Calculated properties

| formula | system | functional | remark | energy of the transition state less that on the clean surface, both relative to the gas [eV] |
|---|---|---|---|---|
| reaction Ir(EtCp)(chd)* → Ir(cyclo[CH2CHCHCHCHCH])(EtCp)* + H* on Ir(111) precovered with 5.6 NH per nm² | 1.61 nm² cell, chd: 1,3-cyclohexadiene | r2SCAN+rVV10//rev-vdW-DF2 | the same calculation in rev-vdW-DF2 missed its lab check on clean surfaces' barriers; counts from the reactant's rearranged layer; the search may have missed a lower arrangement of the layer; it binds differently on the clean surface | 1.08 |
| reaction Ru(dmpd)2* → Ru(dmpd)* + dmpd* on Ru(0001) precovered with 1.3 dmpd per nm² | 1.59 nm² cell, dmpd: 2,4-dimethylpentadienyl | rev-vdW-DF2 | this method missed its lab check on clean surfaces' barriers; the clean surface's value is doubtful; the clean surface was searched harder than the layer; the saddle is mainly another motion than the bond's breaking; it binds differently on the clean surface | 1.27 |
| bond scission in Al(CH3)2Cl* to give Al(CH3)Cl* and CH3* on Al-terminated Al3Ta(110) with a pre-existing Br adlayer of 7.2 atoms per nm² | supercell area of 1.4 nm² | optB88-vdW//rev-vdW-DF2 | the same calculation in rev-vdW-DF2 missed its lab check on clean surfaces' barriers; the barrier may be far too high, as the path may not begin at the reactant's lowest pose; the surface itself rearranges; counts from the reactant's rearranged layer; the top may be too high, as its layer is in a higher form than the reactant's; may include a further rebuilding of the surface; it binds differently on the clean surface; the clean surface's value is doubtful | 1.70 |
| the reaction Si3H8* → SiH3SiH2SiH2* + H* on Ni/Si-terminated NiSi(111) precovered with 1.3 iPr-amd per nm² | 1.54 nm² cell, iPr-amd: N,N'-diisopropylacetamidinate | optB88-vdW//rev-vdW-DF2 | the same calculation in rev-vdW-DF2 missed its lab check on clean surfaces' barriers; getting through the layer probably has a higher barrier; the clean surface's cell may differ in width | 0.10 |
| reaction AlCl* → Al* + Cl* on Al/Rh-terminated RhAl(110) precovered with 5.9 Cl per nm² | supercell area of 1.01 nm² | optB88-vdW//rev-vdW-DF2 | the same calculation in rev-vdW-DF2 missed its lab check on clean surfaces' barriers; only an estimate, as no saddle converged | 0.98 |
| reaction TiCpCl3* → TiCpCl2* + Cl* on Al-terminated γ-TiAl(110) precovered with 5.8 C2H5 per nm² | supercell area of 1.37 nm² | r2SCAN+rVV10//rev-vdW-DF2 | the same calculation in rev-vdW-DF2 missed its lab check on clean surfaces' barriers; the surface itself rearranges; the energy of spin polarization is rev-vdW-DF2's; the layer rearranges into a higher form than its reference, and a lower one may exist; may include a further rebuilding of the surface; a lower path, on which other bonds change too, may exist; the slab's lower magnetic state isn't used; it binds differently on the clean surface; the clean surface's value is doubtful | 1.97 |
| transfer of one oxygen atom from HCHO* to the surface, leaving CH2*, on Rh(111) initially covered with 1.9 EtCp groups/nm² | supercell area of 1.57 nm² | optB88-vdW//rev-vdW-DF2 | the same calculation in rev-vdW-DF2 missed its lab check on clean surfaces' barriers; the clean surface's cell may differ in width | 0.00 |
| reaction SiH2Cl2* → SiHCl2* + H* on Si-terminated CoSi2(111) precovered with 4.0 (Cp) per nm² | supercell area of 1.49 nm² | r2SCAN+rVV10//rev-vdW-DF2 | the same calculation in rev-vdW-DF2 missed its lab check on clean surfaces' barriers; the layer has a lower arrangement that the search missed; the layer rearranges into a higher form than its reference, and a lower one may exist; the clean surface's cell may differ in width; the clean surface's value is doubtful | 0.77 |
| reaction AlH3(N(CH3)3)* → AlH3* + N(CH3)3* on Mo(110) precovered with 2.3 acac per nm² | 1.75 nm² cell, acac: acetylacetonate | RPBE//rev-vdW-DF2 | the layer has a lower arrangement that the search missed; the clean surface was searched harder than the layer; only an estimate, as no saddle converged; the clean surface's cell may differ in width | 0.54 |
| dissociation of adsorbed NiCl2 into adsorbed NiCl and Cl on the I-covered, Si-terminated NiSi2(111) surface (6.1 I nm⁻²) | supercell area of 1.15 nm² | optB88-vdW//rev-vdW-DF2 | the same calculation in rev-vdW-DF2 missed its lab check on clean surfaces' barriers; further bonds break past the saddle | 0.28 |
| reaction Al(C2H5)3* → Al(C2H5)2* + C2H5* on Al-terminated RuAl(100) precovered with 1.9 dmbd per nm² | 1.61 nm² cell, dmbd: 2,3-dimethylbutadiene | r2SCAN+rVV10//rev-vdW-DF2 | the same calculation in rev-vdW-DF2 missed its lab check on clean surfaces' barriers; the layer rearranges into a higher form than its reference, and a lower one may exist; the clean surface's cell may differ in width | 1.45 |
| surface reaction Ti(CH3)Cl3* → TiCl3* + CH3* over Si-terminated C54-phase TiSi2(111) pre-covered by 10.3 Cl atoms per square nanometre | supercell area of 1.36 nm² | rev-vdW-DF2 | this method missed its lab check on clean surfaces' barriers; the layer has a lower arrangement that the search missed; the surface itself rearranges; counts from the reactant's rearranged layer; may include a further rebuilding of the surface; it binds differently on the clean surface | 1.81 |
| reaction SiH3Cl* → SiH2Cl* + H* on Si-terminated PtSi(011) (axes b < a < c) precovered with 3.8 CH2CHCH2 per nm² | supercell area of 1.58 nm² | rev-vdW-DF2 | this method missed its lab check on clean surfaces' barriers; it binds differently on the clean surface | 0.44 |